Computed values

When the reaction 1/2 F2(g) → F(surface) on Ag(111) surface carrying 13.9 adsorbed fluorine atoms per nm², with no termination before adsorption (lateral cell area of 0.86 nm²) is calculated with r2SCAN+rVV10 (remark: this method missed its lab check; a rebuilt layer, which a real surface needn't reach), the coverage-averaged reaction energy, 0 → this coverage is -2.55 eV and the coverage-averaged reaction energy, 10.4 nm⁻² → this coverage is -2.34 eV.